According to DFT-PBEsol, a (100)-oriented surface of NdRh2P2 (P4/nmm, tetragonal) (4.1 Å film) has a density of electronic states g(E) within roughly 0.2 eV on either side of the Fermi level of 1.845 states/eV per atom, a near-E_F spin polarization of 48.24 % and a largest local magnetic moment (spin contribution) of 3.096 μB.

According to r2SCAN+D3(BJ)+SOC, a (11-20)-oriented surface of Mg2YAs2 (P-3m1, trigonal) (10.7 Å film) has a density of electronic states g(E) within roughly 0.2 eV on either side of the Fermi level of 0.449 states/eV per atom.

According to hybrid DFT (HSE06), the (001) surface of V11Co (Immm) (6.1 Å film) has a density of electronic states g(E) within roughly 0.2 eV on either side of the Fermi level of 1.007 states/eV per atom.

At the DFT (r2SCAN) level, the (010) surface of Ba3Al4 (Immm) (12.7 Å film) shows a density of electronic states g(E) within roughly 0.2 eV on either side of the Fermi level of 0.775 states/eV per atom.

At the DFT-PBEsol level, a (001)-oriented surface of rock-salt yttrium monosulphide (Fm-3m, cubic) (16.4 Å film) shows a density of electronic states g(E) within roughly 0.2 eV on either side of the Fermi level of 0.396 states/eV per atom.

According to optB88-vdW, Nb6VPt (I4/mmm, tetragonal) has a density of electronic states g(E) within roughly 0.2 eV on either side of the Fermi level of 0.928 states/eV per atom.

At the hybrid DFT (HSE06) level, Ca3ZnAl3Ge2 (P-62m) shows a density of electronic states g(E) within roughly 0.2 eV on either side of the Fermi level of 0.266 states/eV per atom.

According to DFT (LDA), a (110)-oriented surface of Ta3V (Fm-3m, cubic) (6.8 Å film) has a density of electronic states g(E) within roughly 0.2 eV on either side of the Fermi level of 1.357 states/eV per atom.

According to DFT (LDA), a (110)-oriented surface of Sc3RhNi2 (P4/mmm, tetragonal) (6.6 Å film) has a density of electronic states g(E) within roughly 0.2 eV on either side of the Fermi level of 0.691 states/eV per atom.

According to hybrid DFT (HSE06), the (110) surface of La2PdZn (P21/m) (10.6 Å film) has a density of electronic states g(E) within roughly 0.2 eV on either side of the Fermi level of 0.822 states/eV per atom.

According to DFT (r2SCAN), the (10-10) surface of HfRhAs (P-62m) (5.7 Å film) has a density of electronic states g(E) within roughly 0.2 eV on either side of the Fermi level of 0.699 states/eV per atom.

At the r2SCAN+rVV10+SOC level, Ag2CrBr6 (R-3, rhombohedral) shows a density of electronic states g(E) within roughly 0.2 eV on either side of the Fermi level of 0.786 states/eV per atom, a largest local magnetic moment (spin contribution) of 3.040 μB and a magnitude of the largest atomic orbital magnetic moment of 0.015 μB.

At the DFT-PBEsol level, a (110)-oriented surface of Ti2V2Ir (I4/mmm, tetragonal) (4.3 Å film) shows a density of electronic states g(E) within roughly 0.2 eV on either side of the Fermi level of 1.685 states/eV per atom.

At the DFT-PBEsol level, a (100)-oriented surface of samarium oxide bromide (SmOBr) (P4/nmm, tetragonal) (7.8 Å film) shows a density of electronic states g(E) within roughly 0.2 eV on either side of the Fermi level of 2.209 states/eV per atom, a near-E_F spin polarization of 100 % and a largest local magnetic moment (spin contribution) of 4.988 μB.

According to SOGGA, YZrP2 (R-3m) has a density of electronic states g(E) within roughly 0.2 eV on either side of the Fermi level of 0.389 states/eV per atom and a Fermi-surface average of v_F of 6.259 10⁵ m/s.

At the hybrid DFT (HSE06) level, the (100) surface of Sr8Ag (I4/mmm) (20.5 Å film) shows a density of electronic states g(E) within roughly 0.2 eV on either side of the Fermi level of 1.032 states/eV per atom.